{"formula": "reaction TiCpCl* → TiCl* + (Cp)* on N/Ti-terminated TiN(100)", "xc": "rev-vdW-DF2", "r(Ti···C) of the scissile bond in the transition structure [Å]": 2.78, "rigid-slab imaginary frequency at the first-order saddle point, given as a positive number [cm-1]": 44, "Bader charge on the adsorbate in the transition state (net) [e]": -0.09, "ZPE correction to the forward barrier [eV]": -0.07}
{"formula": "reaction Ti(CH3CH(CH2)CH3)Cl3* + H* → TiCl3* + CH3CH(CH3)CH3* on Al-terminated γ-TiAl(110)", "xc": "rev-vdW-DF2", "remark": "a much lower path may exist", "r(Ti···C) of the scissile bond in the transition structure [Å]": 2.27, "C···H distance in the TS geometry (bond making) [Å]": 1.65, "rigid-slab imaginary frequency at the first-order saddle point, given as a positive number [cm-1]": 647, "Bader charge on the adsorbate in the transition state (net) [e]": -1.68, "ZPE correction to the forward barrier [eV]": -0.04}
{"formula": "surface reaction Ti(CH3)Cl_ads → TiCl_ads + CH3_ads on C54 TiSi2(111), Si termination", "xc": "rev-vdW-DF2", "r(Ti···C) of the scissile bond in the transition structure [Å]": 2.80, "rigid-slab imaginary frequency at the first-order saddle point, given as a positive number [cm-1]": 24, "Bader charge on the adsorbate in the transition state (net) [e]": 0.07, "ZPE correction to the forward barrier [eV]": -0.01}
{"formula": "the reaction Ti(CH3)2(Cp)* → Ti(CH3)(Cp)* + CH3* on Al-terminated Al3Ti(110)", "xc": "rev-vdW-DF2", "r(Ti···C) of the scissile bond in the transition structure [Å]": 3.11, "rigid-slab imaginary frequency at the first-order saddle point, given as a positive number [cm-1]": 105, "Bader charge on the adsorbate in the transition state (net) [e]": -0.82, "ZPE correction to the forward barrier [eV]": -0.01}
{"formula": "reaction TiCpCl* → TiCl* + (Cp)* on Si-terminated TiSi(210) (axes b < c < a)", "xc": "rev-vdW-DF2", "remark": "DFT didn't follow the whole path", "r(Ti···C) of the scissile bond in the transition structure [Å]": 2.32, "rigid-slab imaginary frequency at the first-order saddle point, given as a positive number [cm-1]": 62, "Bader charge on the adsorbate in the transition state (net) [e]": -0.10, "ZPE correction to the forward barrier [eV]": -0.06}